Computed values

Task: estimate the DFT-LDA result for rhombohedral NiCo$_4$Si$_{10}$ in R$\bar{3}$m.
Answer: lattice parameter a 3.733 Å, lattice parameter c 45.78 Å, ρ$_{calc}$ 5.186 g/cc, mean nearest-neighbor separation 2.269 Å, shortest Si–neighbor distance in the first coordination shell 2.246 Å and maximum distance from Si to its first-shell neighbors 2.650 Å